Simulation summary

Compound, System, Method, Remark, Result
amorphous In-Ga mixed oxide with a molar In-to-Ga ratio of 1:5, "O atom (bonded to 3 Ga at 1.88 to 1.98 Å), defect-free, quenched sample 7", r²SCAN, such values missed their lab check; a learned potential made the glass, NQCC C_Q for ¹⁷O 4.03 MHz; asymmetry parameter of the nuclear quadrupole interaction 0.60
amorphous In-Ga-Zn oxide (In:Ga:Zn = 2:1:3), "O atom (bonded to 1 In and 3 Zn at 1.93 to 2.19 Å), defect-free, quenched sample 7", r²SCAN, such values missed their lab check; a learned potential made the glass, NQCC C_Q for ¹⁷O -1.99 MHz; asymmetry parameter of the nuclear quadrupole interaction 0.20
amorphous In-Zn mixed oxide with a molar In-to-Zn ratio of 1:2, "O atom (bonded to 1 In and 3 Zn at 1.96 to 2.16 Å), defect-free, quenched sample 5", r²SCAN, such values missed their lab check; a learned potential made the glass, NQCC C_Q for ¹⁷O 0.74 MHz; asymmetry parameter of the nuclear quadrupole interaction 0.38
"a-InGaZnO4 (low density, 5.24 g/cc)", "O atom (bonded to 2 Ga and 1 Zn; 3.36 Å from the defect) at interstitial H (charge -1; as a hydroxyl; nearest metals Zn at 2.6 Å, In at 2.7 Å, Ga at 3.4 Å, Ga at 3.5 Å and Zn at 3.6 Å)", LAK on r²SCAN geometries, "such values missed their lab check; a learned potential made the glass; metals trap two of the electrons, and in HSE06 such forms are almost never as stable as charge +1; includes a lasting rearrangement of the glass", NQCC C_Q for ¹⁷O 3.56 MHz